Task: estimate the r²SCAN result for near-interfacial V_O in an amorphous HfO₂/SiO₂ bilayer, both layers amorphous (distance to interface 1 = 2.7 Å, in a-HfO₂, Hf coordination number 3) (remark: one site in one model; the glass itself may hold the carrier; not converged with the cell's size; the same calculation in HSE06 missed its lab check).
Answer: (+1/0) charge transition level above the a-HfO₂ VBM 3.61 eV